Calculated properties

With r2SCAN, we obtain for PbSc2S4 in Pnma, no. 62 a bulk modulus of 74 GPa. With Meep, on r2SCAN, we obtain for BiPdSe in P213 a contrast of the mask's dense lines of 96.5 % and a mask's difference in best focus between two pitches of 7.1 nm. With Boltzmann equation in r2SCAN+rVV10, we obtain for Bi2ScS4Cl in C2/m, no. 12 a share of the lattice thermal conductivity that is tunnelling between modes at 300 K by the Boltzmann equation in r2SCAN of 11.82 %, a mean width of the phonons, as a share of their frequency, at 300 K by the Boltzmann equation in r2SCAN of 3.45 % and a mean lattice thermal conductivity at 300 K by the Boltzmann equation in r2SCAN of 1.68 W/(m K). Calculations on Ba8Mn8O21 in Pm, no. 6 with r2SCAN+U yield a net moment of 0.00 μB per atom. Calculations on Ni3Mo2O8(TeO3) in C2/m, no. 12 with derived from displacements and Berry phases for the dielectric response (r2SCAN+U) yield a mean frequency of the polar vibrations of 247 cm⁻¹. Calculations on AgCuIn10S16 in P-4m2 with HSE06 yield a net moment of 0.00 μB per atom. With r2SCAN+U, we obtain for MnPtTeO6 in P-31c, no. 163 a largest atomic moment of 4.30 μB, a magnetisation of 0.00 T and a lead of parallel spins over the best other order of -6 meV per magnetic atom. With r2SCAN+rVV10, averaged at 300 K, we obtain for Ba5In4Sb6 in Pmmn, no. 59 a mean hole mass of 0.51 mₑ. With r2SCAN with the coupling to phonons, we obtain for HfTi5N5 in C2/m, no. 12 a Sommerfeld coefficient γ in r2SCAN of 20.79 mJ/(mol K²). With r2SCAN, we obtain for LuTiTaO6 in P2_1/c, no. 14 a lattice thermal conductivity along a at 300 K by the Boltzmann equation in r2SCAN of 4.28 W/(m K), a lattice thermal conductivity along b at 300 K by the Boltzmann equation in r2SCAN of 2.96 W/(m K), a lattice thermal conductivity along c at 300 K by the Boltzmann equation in r2SCAN of 2.61 W/(m K), a free path beyond which half of the heat is carried at 300 K by the Boltzmann equation in r2SCAN of 26.8 nm, a mean lattice thermal conductivity with one isotope of each element at 300 K by the Boltzmann equation in r2SCAN of 3.29 W/(m K) and a share of the heat-carrying phonons' scattering that is by four-phonon collisions at 300 K by the Boltzmann equation in r2SCAN of 7.0 %. Calculations on ilmenite NiTiO3 in R-3 with r2SCAN yield a bulk modulus of 202 GPa. With r2SCAN+rVV10, from the elastic constants, we obtain for Cu2CdSnTe2Se2 in C2, no. 5 a longitudinal sound speed of a polycrystal of 3.77 km/s, a shear sound speed of a polycrystal of 1.87 km/s and a Debye temperature from the elastic constants of 206 K. With r2SCAN+rVV10, we obtain for Rh2InGe in P21/c an energy of formation of -0.47 eV per atom. With r2SCAN, we obtain for Hf2PtCu in P2_1/m, no. 11 a volume of 17.8 Å³ per atom. With r2SCAN, of the electrons alone, at long wavelengths, we obtain for LaSbS3 in Pnma, no. 62 a birefringence of 0.462 and a refractive index of 2.928. Calculations on CaGa2N2 in R-3m, no. 166 with r2SCAN yield a bulk modulus of 135 GPa. Calculations on the ScNi4As2 (2 0 1) surface in P4_2/mnm, no. 136 (no spin) with r2SCAN yield a work function of 4.45 eV. Calculations on TaSe in R-3m, no. 166 with G0W0@r2SCAN yield a narrowing of the bands at the Fermi level by G0W0 from r2SCAN of -5 %, an occupied bandwidth by G0W0 from r2SCAN of 7.24 eV and a quasiparticle weight Z at the Fermi level by G0W0 from r2SCAN of 0.687. With PBEsol, with HSE06's band energies, we obtain for Be2Ge2As3P in C2, no. 5 a momentum relaxation time of electrons of 110 fs, an electron mobility from full matrix elements, along the best axis of 600 cm²/(V s), a size of the Seebeck coefficient with 10¹⁸ electrons per cm³, by that model of 360 μV/K, an electrons' density-of-states mass on HSE06's bands of 0.52 mₑ, an acoustic phonons' share of the holes' resistance, to the nearest 5% of 15 % and a momentum relaxation time of holes of 160 fs. With r2SCAN, we obtain for ScCoGa5 in P4/mmm, no. 123 a density of 6.81 g/cm³, an energy above competing phases of -22 meV/atom, a cohesive energy of 3.71 eV/atom and a states at Fermi level of 0.29 per eV per atom. Calculations on CuZn2GaTe4 in I-42m, no. 121 (temperature: 300) with PBEsol yield a lattice thermal conductivity along c at 300 K by the Boltzmann equation in PBEsol of 12.01 W/(m K). Calculations on Tl3AsS3 in R3m with r2SCAN+rVV10 yield a Debye mean of the sound speeds of 1.32 km/s, a highest sound speed in any direction of 2.41 km/s, a lowest sound speed in any direction of 1.10 km/s, an acoustic impedance of a polycrystal of 16.6 MRayl and a least lattice thermal conductivity at 300 K by Cahill's model of 0.29 W/(m K). Calculations on GeSiS3 in P2_1/c, no. 14 with r2SCAN yield an electronic permittivity by r2SCAN of 5.85. Calculations on CsNaGa2H8 in R-3, no. 148 with strained cells' stresses (r2SCAN) yield a longitudinal modulus, as AMSET was given it of 19 GPa.